Computed values

compound & system & method & mean bond length from Co to the ligand's alcohol OH [Å] & mean bond length from Co to the ligand's amine N [Å] & mean bond length from Co to water [Å] & number of hydrogen bonds donated to the outer waters & number of hydrogen bonds accepted from the outer waters \\
\hline
triply charged cation [Co(C$_{2}$H$_{7}$NO)$_{2}$(H$_{2}$O)$_{2}$]³⁺ in water & octahedral, singlet, ligand bound by 2 alcohol OH and 2 amine N, protonated at coordinated alcohol O ×2; ligand, in any protonation state: ethanolamine & B3LYP-D4/C-PCM with 12 explicit outer waters & 1.942 & 1.931 & 1.927 & 9 & 0.00 \\